Simulation summary

Ge2Si13C (space group Cm), neutral vacancy on the Si sublattice (site 10 of 13), 32-atom cell | DFT-r2SCAN (remark: doubtful: a label or description may not fit the structure that was computed) | D(E) averaged from about 0.4 eV below to about 0.4 eV above EF: 0.155 states/eV per atom
Y4RuIr (space group C2/c), neutral vacancy on the Y sublattice (12-fold site), 24-atom cell, from the pure elements | PET-OMat-S (machine-learned potential) | formation energy E_f: 2.3 eV
NaHgPS4 (space group I-4), (1 0 0) facet, 6.3 Å film | DFT (LDA) | E_vac − E_CBM: 3.5 eV
Ba2ScAgO4 (space group P4/mmm), substitutional Ti on the Sc site, 1 in 4 | SevenNet-0+D3(BJ) (machine-learned potential) | ΔE_sub: -0.5 eV